DFT results

crystal  space group  method  result
Sr3Ga8  Immm  r²SCAN  NN Ga–Ga separation 2.48 angstrom; Sr–Ga nearest-neighbor distance 3.36 angstrom
Hg<sub>2</sub>InBi<sub>5</sub>  Cm, No. 8  r2SCAN+rVV10  Hg–In nearest-neighbor distance 2.88 angstrom; Hg–Bi nearest-neighbor distance 3.10 angstrom; In–Bi nearest-neighbor distance 3.11 angstrom; NN Bi–Bi separation 3.13 angstrom
V2Mn4Al3C3  C2/c  r²SCAN  V–C nearest-neighbor distance 1.96 angstrom; Mn–C nearest-neighbor distance 2.01 angstrom; Mn–Al nearest-neighbor distance 2.65 angstrom
MoCrFe<sub>4</sub>  F-43m, No. 216  r²SCAN  NN Fe–Fe separation 2.38 angstrom; Cr–Fe nearest-neighbor distance 2.80 angstrom; Mo–Fe nearest-neighbor distance 2.80 angstrom